First-principles data

compound & space group & system & theory & remark & surface formation energy [J m-2] \\
\hline
BaZrGe3O9(11-20) & P-6c2 & - & r²SCAN & - & 1.23 \\
Ir4SnSb3 & Pmmn & (103) surface & r²SCAN & - & 1.23 \\
Cu2MgSnTe4(112) & I-42m & - & r²SCAN+rVV10 & may be polar & 0.49 \\
Ta2Os5GeB2 & P4/mbm & (100) surface & r²SCAN & - & 3.02 \\
B2 ScRu(310) & - & - & r²SCAN & - & 2.20 \\
LiAgAl2S4 & I-4 & (100) surface & r²SCAN & - & 0.77 \\
LiTa4Os5(010) & C2/m & - & r²SCAN & - & 2.86 \\
SrCaO2(10-14) & R-3m & - & r²SCAN+rVV10 & - & 0.81 \\
Na2MgSiTe4(112) & I-4 & - & r²SCAN+rVV10 & - & 0.40 \\
AlIr2O6(110) & C2/m & - & r²SCAN & - & 2.07 \\
LiTa3Os4(101) & I4/mmm & - & r²SCAN & - & 3.21 \\
InHf4N3(10-10) & P63/mmc & - & r²SCAN & - & 1.91 \\
MnAg5Sb2(001) & Pmm2 & - & r²SCAN & - & 0.40 \\
ReAu5Bi3Sb9(11-20) & P-3 & - & r²SCAN & - & 0.57 \\
FrPaO3 & Pm-3m & (100) surface & r²SCAN+rVV10 & - & 0.77 \\
Cu(NO3)2(001) & I41/a & - & r²SCAN+U & - & 0.04 \\